{"formula": "atomic N adsorbed on Rh(111) precovered with 11.9 F per nm²", "case": "1.01 nm² cell", "xc": "optB88-vdW//rev-vdW-DF2", "remark": "the same calculation in rev-vdW-DF2 missed its lab check on clean surfaces", "formation energy (reference species: NH₃(g), H₂(g)) [eV]": 1.25, "change in adsorbate binding energy from the clean surface (positive = weakened, negative = strengthened) [eV]": 0.89}
{"formula": "pristine Pt(111)", "case": "reaction BuPO3H2 → O2P(OH)Bu* + H* (by O-H scission; BuPO3H2 = butylphosphonic acid), 1.07 nm² cell, gas at 10 Pa", "xc": "transition-state theory on r²SCAN+rVV10", "remark": "this method missed its lab check on sticking probabilities; assumes that the H is carried off; its electronic state is in doubt", "log10 of the site-normalized net reaction rate in s⁻¹ at 150 °C, with competing channels neglected": 4.3, "log10 of the site-normalized net reaction rate in s⁻¹ at 250 °C, with competing channels neglected": 4.3, "log10 of the site-normalized net reaction rate in s⁻¹ at 350 °C, with competing channels neglected": 4.3, "log10 of the site-normalized net reaction rate in s⁻¹ at 450 °C, with competing channels neglected": 4.2}
{"formula": "hydroxylated MgO(111) surface with 13.1 bridging OH groups per nm²", "case": "C atom (in CH3O3S; bonded to 3 H and S) of the adsorbed product of the step OH* + MeSO3H → O3SMe* + H2O, coverage 1.09 per nm²", "xc": "r²SCAN on r²SCAN+rVV10 geometries", "remark": "the product may have lower forms", "ground-state QTAIM charge of C [e]": -0.16, "Bader charge on C in the core-hole state, including the charge of the hole [e]": -1.20, "increase in the adsorbate's Bader electron population with the core hole (an overestimate of the charge transfer)": 0.11}
{"formula": "RhOBr₂⁻(g) → RhOBr(g) + Br⁻(g)", "xc": "ωB97M-V//ωB97X-D3(BJ)", "remark": "not checked against measurements", "D(0 K) [eV]": 2.55}
{"formula": "pristine Mo(110)", "case": "reaction Ru(tmm)(CO)3 → C7H5O3Ru* + H* (by C-H scission; Ru(tmm)(CO)3 = tricarbonyl(trimethylenemethane)ruthenium) at a full inhibitor layer of acetic acid (bound by AcOH → C2H3O* + O* + ½ H2; 3.9 per nm²), less one molecule per cell,, 1.54 nm² cell", "xc": "r²SCAN+rVV10", "Bader charge on the reacting Mo atom in the transition state [e]": 0.56, "Bader charge on the reacting C atom in the transition state [e]": -0.50, "Bader charge on the reacting H atom in the transition state [e]": -0.12}
{"formula": "C₂H₂/PtSi(011), Si-terminated, axes b < a < c", "xc": "detailed balance with unit sticking on r²SCAN+rVV10//rev-vdW-DF2", "remark": "the same calculation in rev-vdW-DF2 missed its lab check on binding energies", "log10 of the rate constant for desorption in s⁻¹ at 200 °C": -10.0, "log10 of the rate constant for desorption in s⁻¹ at 300 °C": -5.3, "log10 of the rate constant for desorption in s⁻¹ at 400 °C": -2.1}
{"formula": "neutral Ba atom interacting with a neutral W atom in vacuum", "case": "lowest electronic state found, head-on collision, by centre-of-mass energy", "xc": "scalar-relativistic CCSD(T)", "remark": "not checked against measurements; lacks spin-orbit coupling, which matters here; less sure, as one determinant describes the pair poorly", "r_min(E = 1 eV) [Å]": 2.160, "r_min(E = 3 eV) [Å]": 1.997}
{"formula": "β-N₄Si₃", "sg": "P6₃/m, No. 176", "case": "Hᵢ-P_Si pair, charge 0, atom: N with 1 P at 1.73 Å and 2 Si at 1.75 Å, 1.7 Å from the defect", "xc": "HSE06 ΔSCF on r²SCAN geometries", "remark": "such values missed their lab check", "N 1s BE shift referenced to the same crystallographic site in the pristine host [eV]": 0.28, "N 1s core-level binding energy shift relative to the average over N sites in the perfect crystal [eV]": 0.38}